We ran LAK on barite-type BaSeO4 and found that its calculated band gap is 4.6 eV.

We ran HSE on GaGeTe (space group No. 166) and found that its calculated band gap is 0.7 eV.

When an ultrathin sheet of Ga2TeSe is calculated with HSE, the calculated band gap is 2.1 eV.

When Li3PS4 (space group No. 121) is calculated with PBEsol0, the calculated band gap is 4.6 eV.

We ran r²SCAN on Na8SeS3 (space group No. 221) and found that its calculated band gap is 3.0 eV.

We ran GGA-PBEsol on a (001) slab of Nb5Sb4 (space group No. 87) (7.1 Å thick layer) and found that its calculated band gap is 0.0 eV. Measurements on bulk Nb5Sb4 (I4/m) find a band gap of 0 eV (a metal, no gap).

We ran HSE06@PBE on Zn2GaIn3O8 (space group No. 166) and found that its calculated band gap is 2.8 eV.

We ran GGA-PBE on a (0001) slab of Ir2Ni (space group No. 164) (19.2 Å thick layer) and found that its calculated band gap is 0.0 eV.